formula, symmetry, functional, remark, formation energy from the elements [eV atom⁻¹]
Si4TiV, "Amm2, No. 38", r²SCAN, -, -0.40
As3Ga5Sb2, "C2, No. 5", PBE+D3, doubtful: it includes the strain energy of another functional's geometry, -0.28
Ga5PSb4, "I-4, No. 82", PET-MAD-S 1.6 (machine-learned potential), -, -0.27
CGa3Ni9, "P4/mmm, No. 123", PBE, -, -0.23
Au2MgSnY2, "P3m1, No. 156", LDA, -, -0.72
Si2TiZr, "Cmmm, No. 65", PBE, -, -0.51
Hf2KLaO6, "P4/mmm, No. 123", vdW-DF, doubtful: it includes the strain energy of another functional's geometry, -3.49
TmIrNiAs2, P4/nmm, PBE, -, -0.67